First-principles data

## Ga impurity at the Σ5 (310)[001] symmetric tilt grain boundary in face-centered cubic Ag, substituting for Ag 1.3 Å from the boundary plane, one solute atom per 1.07 nm²
r²SCAN results
remark: this method missed its lab check
segregation energy relative to a substitutional site in bulk Ag (negative = favorable segregation): -0.27 eV